DFT results

initially bare Al(110), then modified (added Cl: 4.4 per nm²), recoil ejection of Cl from the surface, kick along the outward normal to the Cl atom, which has 1 Cl-Al bond to the surface and is outermost, 0.90 nm² cell at 0 K, one trajectory after a recoil of 4.973 eV by r2SCAN molecular dynamics => magnetic moment from the spin density inside the Cl's atomic spheres at a simulation time of 10.17 fs 0.00 μ_B, magnetic moment from the spin density inside the Cl's atomic spheres at a simulation time of 22.26 fs 0.00 μ_B, magnetic moment from the spin density inside the Cl's atomic spheres at a simulation time of 36.47 fs 0.00 μ_B, magnetic moment from the spin density inside the Cl's atomic spheres at a simulation time of 50.37 fs 0.00 μ_B, magnetic moment from the spin density inside the Cl's atomic spheres at a simulation time of 70.02 fs 0.00 μ_B, magnetic moment from the spin density inside the Cl's atomic spheres at a simulation time of 92.87 fs 0.30 μ_B